- bare β-Si3N4 (0001) surface, surface Si atom (bonded to 3 N, and to Cl of the adsorbate; 0.2 Å below the adsorbate-free surface's top heavy atom) beside reacted SiH2Cl2 (split into ClH2Si (on N and Si) and Cl (on Si)), surface coverage 0.67 nm⁻²: r2SCAN+rVV10 (remark: the surface is metastable, as it has a lower form; other products may be lower) shortest bond length Si-N 1.72 Å, longest bond length Si-N 1.77 Å, bond length Si-Cl (to the adsorbate) 2.03 Å